Simulation summary

We ran r²SCAN on tetragonal WPt3Zn2 (P4/mmm, #123) and found that its density is 17.09 g/cm3, its mean distance to the closest neighbouring atom is 2.705 Å, its lattice parameter a is 2.789 Å, its length of lattice vector c is 11.24 Å and its ⟨d⟩ from the W site to its 12 NNs is 2.769 Å.

We ran r²SCAN on monoclinic Na3TaSe3S (Cm, #8) and found that its density is 3.473 g/cm3, its mean distance to the closest neighbouring atom is 2.509 Å, its lattice parameter a is 8.940 Å, its b-axis length is 9.138 Å, its length of lattice vector c is 7.457 Å and its lattice angle β of the conventional cell is 125.4 deg.